Calculated properties

With r2SCAN-D4//ωB97X-D3(BJ), we obtain for gaseous SiCl(NHMe) (name: chloro(methylamido)silicon) (remark: not checked against measurements) a vertical ionization energy of 9.04 eV, an adiabatic ionization energy of 8.49 eV, an adiabatic electron affinity of 0.32 eV and an anion vertical detachment energy of 1.29 eV.
Calculations on the Au adatom on Al-terminated fluorite AuAl2(111) (unreconstructed, termination with the lowest surface energy) with r2SCAN meta-GGA (remark: this method missed its lab check on pure metals' adatoms; this ideal face wouldn't be stable in equilibrium) yield a migration barrier of 0.83 eV and an activation energy of diffusion, formation plus migration (stoichiometric crystal at 300 °C) of 1.10 eV.
With r2SCAN-D4/SMD//B3LYP-D4, we obtain for the aqueous cleavage of the Si-O bond of Si(CH2Cl)(OH)2-OSiH3 (a cluster model of a low-k film or a silane's monolayer) by HF (associative pathway, 3 additional explicit waters, etchant concentration 1 mol/L) (remark: this method missed its lab check) a Gibbs energy of the reactant complex relative to the separated reactants (25 °C) of 10.6 kJ/mol, a Gibbs energy of the first transition state relative to the separated reactants (Si-F forms and 2 H transfers, 25 °C) of 45.1 kJ/mol, a Gibbs energy of the first intermediate relative to the separated reactants (adduct, 25 °C) of 46.4 kJ/mol, a Gibbs energy of the second intermediate relative to the separated reactants (adduct, 25 °C) of 45.4 kJ/mol and a Gibbs energy of the product complex relative to the separated reactants (25 °C) of 10.4 kJ/mol.
With PBE0-D3(BJ)//ωB97X-D3(BJ), we obtain for the gas-phase EI fragmentation pathway SnCl(OH) + e⁻ → Sn(OH) + Cl⁺ + 2e⁻ (remark: not checked against measurements) a thermochemical threshold energy at 0 K of 17.11 eV.
With HSE06 hybrid DFT, we obtain for Nb_Si in ZrSiO4 (zirconium orthosilicate) (I41/amd, #141) (remark: this method missed its lab check on levels) a zero phonon line (hole capture at charge 0) of 4.76 eV, a relaxation energy (hole capture at charge 0) of 1.13 eV, a mean phonon energy (hole capture at charge 0) of 85 meV, a lower bound on the Huang Rhys factor (hole capture at charge 0) of 13.3, a classical barrier to nonradiative capture (hole capture at charge 0) of 2.90 eV and an emission peak if radiative (hole capture at charge 0) of 3.62 eV.
Calculations on a rearranged form of amorphous SiO2 with free OH, after adsorbing 4.1 HF per nm² (1.45 nm² cell) with rev-vdW-DF2//r2SCAN+rVV10 (remark: a rebuilt layer, which a real surface needn't reach; one patch of a glass that a learned potential made) yield a shift of the vacuum level from the unmodified surface (against the potential deep in the slab) of 0.14 eV.
Calculations on an O atom (bonded to 3 Ga at 1.84 to 1.93 Å) in amorphous InGaZnO4 of low density (5.24 g/cm³) (defect-free, quenched sample 3) with r2SCAN meta-GGA (remark: such values missed their lab check; a learned potential made the glass) yield a quadrupole coupling C_Q of ¹⁷O of 5.86 MHz and a field-gradient asymmetry η of 0.59.
Calculations on the reaction Si-H + H2O → Si-OH + H2 of one molecule with one Si-H bond in hydrogenated amorphous silicon, with 10% H (modelled as H12Si108) (at one 1.5 Å bond picked for a low transition state, with the attacked Si bonded to H at 1.50, Si at 2.32, Si at 2.37 and Si at 2.38 Å, and the leaving H to 1 Si) with r2SCAN+rVV10 (remark: a learned potential made the glass; other bonds change too; some cells of the glass have a lower form) yield a zero-point correction to the energy of the molecule beside the bond before it reacts (relative to the free gas and the empty glass) of 0.08 eV and a zero-point correction to the transition-state energy (relative to the free gas and the empty glass) of -0.01 eV.
Calculations on Ba-substituted m-phase Hf0.5Zr0.5O2 (P21/c) with a Ba cation fraction of 3.12% and a compensating O-vacancy fraction of 1.56% (Zr16Hf15BaO63 SQS supercell, one configuration, matched to the polar phase's (001) plane at +1% biaxial strain, own lowest-energy orientation) with HSE06 on r2SCAN+rVV10 geometries (remark: not checked against measurements) yield a computed band gap (counting any defect levels) of 5.38 eV.
With LAK on r2SCAN geometries, we obtain for an In atom (bonded to 5 O; 2.80 Å from the defect) at interstitial H (charge -1; as a hydroxyl; nearest metals Ga at 2.5 Å, In at 2.8 Å, Zn at 2.8 Å, Zn at 3.2 Å and Ga at 3.3 Å) in amorphous 3:1:2 indium-gallium-zinc oxide (remark: such values missed their lab check, which had only other elements; a learned potential made the glass; it may ionize in a larger cell; metals trap two of the electrons, and in HSE06 such forms are almost never as stable as charge +1) a quadrupole coupling C_Q of ¹¹⁵In of -253 MHz.
With rev-vdW-DF2 with HSE06 band edges, we obtain for As on O's site in monoclinic ZrO2 (P21/c) (on the 4e site with 3 Zr + 1 O neighbours at a mean 2.21 Å, with the pure elements as reservoirs) (remark: not checked against measurements) a formation energy with Fermi level in mid gap of 7.56 eV and a most stable charge with Fermi level in mid gap of 1 e.
With transition-state theory on PBEsol with r2SCAN+rVV10's prefactor, we obtain for one adsorbed aluminum atom on the (110) surface of Al (remark: the same calculation in r2SCAN+rVV10 missed its lab check on barriers) a rate per path of hopping in the second easiest direction (25 °C) of 0.00049 s⁻¹, a rate per path of hopping in the second easiest direction (100 °C) of 0.78 s⁻¹, a rate per path of hopping in the second easiest direction (250 °C) of 3500 s⁻¹ and a rate per path of hopping in the second easiest direction (400 °C) of 370000 s⁻¹.
With r2SCAN meta-GGA, we obtain for the (Si_Ga–H_i) defect complex in zinc-blende gallium(III) arsenide (F-43m, #216) (charge 0, C3v symmetry, local vibrational mode: the highest of 3, mainly a stretch of Si-H) a share of the mode's kinetic energy (on the defect's H) of 0.97, a share of the mode's kinetic energy (on the defect's Si) of 0.03 and an angle of the motion from a ⟨111⟩ direction (for the defect's H) of 0 degrees.
Calculations on an unsupported 12-cation-layer (011) slab cleaved from ferroelectric o-HfO2 (Pca21) (polar axis along c, 1×2 supercell, 1 O²⁻ transferred from the negative to the positive surface per 74 Å²) with r2SCAN+rVV10 (remark: not checked against measurements) yield a surface stress along the cell's 5.22 Å edge (positive if tensile) of -0.61 N/m, a surface stress perpendicular to the cell's 5.22 Å edge (positive if tensile) of 5.77 N/m and a magnitude of the shear surface stress along the cell's 5.22 Å edge of 0.28 N/m.
Calculations on an ordered monolayer of the carboxylic acid C9H18O2 (R-COOH → RCOO* + ½ H2, R = octyl) on pristine (110) facet of Mo (areal density 4.09 nm⁻², 2-molecule supercell) with BEEF-vdW on rev-vdW-DF2 geometries (remark: not checked against measurements) yield a work function of the uncoated surface of 4.79 eV.
Calculations on (ethylcyclopentadienyl)(pyrrolyl)ruthenium adsorbed on clean (111) surface of copper (cell footprint 0.88 nm², gas pressure set to 10 Pa) with transition-state theory on r2SCAN+rVV10 (remark: a lower, reacted state exists; crowded by its periodic images) yield a log10 of the equilibrium fractional coverage by the intact molecule, ignoring reactions (250 °C) of -0.1.
Calculations on the aqueous conversion of [Zn(C3H10N2)(H2O)4]²⁺ (octahedral, singlet, ligand bound by 2 amine N) to [Zn(C3H10N2)(H2O)3]²⁺ (trigonal bipyramidal, singlet, ligand bound by 2 amine N) (balanced by liquid water; ligand, in any protonation state: 1,3-diaminopropane) with ωB97M-V/SMD//B3LYP-D4 with no outer waters (remark: not checked against measurements) yield a standard Gibbs energy change at 25 °C of 1.2 kJ/mol.
Calculations on the gas-phase dissociative electron attachment e⁻ + AlMe2(CH2Ph) → AlMe(CH2Ph) + CH3⁻ with r2SCAN-D4//ωB97X-D3(BJ) (remark: not checked against measurements) yield a thermochemical threshold energy at 0 K of 3.39 eV.
Calculations on the dissociation of RuOI2 into RuOI and I in the gas phase with CCSD(T)//ωB97X-D3(BJ) (remark: not checked against measurements; some of this molecule's thresholds have a large triples correction; a ground state's spin is unsure) yield a bond dissociation energy at 0 K of 2.60 eV.
Calculations on one extra Cu atom in 7% F fluorosilicate glass (SiOF) (q = 0, mean over supercells) with r2SCAN meta-GGA (remark: the glass is a bond-switching model) yield a Bader charge of Cu (at the start of migration) of 0.11 e, a net spin moment (at the start of migration) of 1 μB, a distance from Cu to its nearest atom (at the start of migration) of 2.19 Å and a strain energy of the glass (at the start of migration) of 0.08 eV.
Calculations on LaNi4B (P6/mmm, #191) (relaxed using the r2SCAN functional) with DFT (PBEsol) yield a product ρλ of resistivity and mean free path (constant mean free path, along a) of 29.7 ×10⁻¹⁶ Ω m², a product ρλ of resistivity and mean free path (constant mean free path, along c) of 8.85 ×10⁻¹⁶ Ω m² and a product ρλ of resistivity and mean free path (constant mean free path, from the conductivity's mean over directions) of 16.6 ×10⁻¹⁶ Ω m².
With r2SCAN+rVV10, we obtain for rutile TiO2 codoped with 1 Al_Ti and 1 F_O per 8 f.u. (lowest-energy configuration found, (101) film coherently strained to RuO2, space group P1) (remark: not checked against measurements; for one orientation of the dopants) a share of O in the valence band edge of 0.97, a share of Ti in the conduction band edge of 0.94 and a share of O in the conduction band edge of 0.06.
Calculations on Nb_Si in α-trisilicon tetranitride (substitutional on Wyckoff letter c (multiplicity 6), nitrogen coordination number 4, mean neighbour distance 1.74 Å) with DD-RSH-CAM (remark: this method missed its lab check on levels) yield a zero phonon line (electron capture at charge +1) of 3.86 eV, a relaxation energy (electron capture at charge +1) of 0.74 eV, a mean phonon energy (electron capture at charge +1) of 115 meV, a lower bound on the Huang Rhys factor (electron capture at charge +1) of 6.4, a classical barrier to nonradiative capture (electron capture at charge +1) of 3.30 eV and an emission peak if radiative (electron capture at charge +1) of 3.12 eV.
Calculations on diffusion of the Si vacancy along the (011) twin boundary in MnP-type NiSi with r2SCAN meta-GGA (remark: not checked against measurements) yield a migration barrier (along [100]) of 0.94 eV, a migration barrier (along [01-1]) of 1.15 eV, a migration barrier in the easiest direction minus the bulk's of -0.03 eV and a migration barrier in the easiest direction minus the bulk's, plus the segregation energy of -0.29 eV.
With r2SCAN+rVV10, we obtain for an adatom of Se on free-standing monolayer SnSe (puckered) a most stable charge with Fermi level in mid gap of 0.00 e.
Calculations on W_B in c-boron nitride (defect density 1e20 cm-3, +1 charge state, 2 unpaired spins, electron-phonon scattering not included) with r2SCAN + T-matrix and Boltzmann transport (remark: this method missed its lab check on dopants that give free carriers; the defect's scattering is probably a little low; leaves out scattering by the defect's spin or reorientation) yield a reduction of the lattice thermal conductivity at 300 K of 66 % and an added thermal resistivity at 300 K of 2.4 m K/kW.
With r2SCAN+rVV10, we obtain for Al substituting for Hf paired with an O vacancy at the 180° domain wall on (010) in polar orthorhombic (Pca2₁) HfO2 (Pbca-like wall with tetragonal mode reversed and polar layers in registry, q = +1, defect pair at (0, 0, 0) and (-0.25, -0.25, -0.25) in the nonpolar parent cell, 3-fold coordinated O site, one pair per 53 Å² of wall) (remark: not checked against measurements; the defect partly reverses its neighbours; the defect changes its form as the wall passes; a layer can be half reversed, so the wall's places are only nominal; uncorrected for its images' field, which can attract the wall) a binding energy to the wall (positive if they attract) of -0.068 eV.
Calculations on the elementary step CH3NHC* + * → CH3NC* + H* on W(110) with rev-vdW-DF2 (remark: not checked against measurements) yield a reaction energy (each species adsorbed separately) of -0.62 eV.
Calculations on Hf migration by the interstitial mechanism in C (Fd-3m) (path: the lowest for long-range travel, charge 0) with r2SCAN meta-GGA yield a migration barrier of 3.39 eV.
With optB88-vdW//r2SCAN+rVV10, we obtain for the reaction [CH3S]* + MoO2Cl2 → Cl* + [CH3S]MoO2Cl at a full inhibitor layer of methanethiol (bound by MeSH + OH* → CH3S* + H2O; 4.5 per nm²), less one molecule per cell, on a-Al2O3 slab with 7.2 surface OH per nm² (supercell area of 1.11 nm²) (remark: not checked against measurements; one patch of a glass that a learned potential made; the slab has a lower form) a transition-state energy (relative to the separated reactants) of -0.43 eV, an activation barrier (from the adsorbed state) of 0.94 eV, a reaction energy (from the separated reactants to the adsorbed products) of -1.24 eV and a reaction energy (from the separated reactants to the separated products) of -0.28 eV.
With r2SCAN meta-GGA, we obtain for single hydrogen atom at an oxygen vacancy site in amorphous In-Ga-Zn oxide, cation ratio In:Ga:Zn = 3:2:1 (charge +1, H coordinated by Ga at 1.63 Å and In at 1.96 Å, nearest-neighbour O of H at 2.53 Å) (remark: a learned potential made the glass; this method's wavenumbers just missed their lab check) a highest harmonic wavenumber of H of 1739 cm-1 and a Bader charge of H of -0.46 e.
With ωB97X-D3(BJ), we obtain for gaseous Si(O)H(OH)⁺ (doublet, cation of: hydrido(hydroxo)oxosilicon) a Hirshfeld charge on the Si atom of 0.92 e, a Hirshfeld charge on the lone O on the central Si of -0.04 e, a Hirshfeld charge on the lone H on the central Si of 0.06 e, a Hirshfeld charge on the hydroxo ligand of 0.06 e, a Hirshfeld spin population on the Si atom of 0.06 and a Hirshfeld spin population on the lone O on the central Si of 0.90.